r²SCAN gives Pt2AuIn (P4/mmm) an E_f of -0.38 eV per atom. r²SCAN predicts that BPdRh2Y (No. 123) has an E_f of -0.83 eV per atom. r2SCAN+U predicts that CaCe2K3O6 (No. 12) has an E_f of -2.90 eV per atom. r²SCAN gives CoScSn (No. 63) an E_f of -0.42 eV per atom. r2SCAN+rVV10 gives RuSb2Sr (No. 129) an E_f of -0.62 eV per atom. r2SCAN+rVV10 predicts that C6H11NO2 (No. 14) has an E_f of -0.36 eV per atom. r2SCAN+rVV10 predicts that Cl5Cs2HgNa (No. 36) has an E_f of -1.77 eV per atom. r2SCAN+rVV10 predicts that AuCs2I4 (No. 123) has an E_f of -1.02 eV per atom.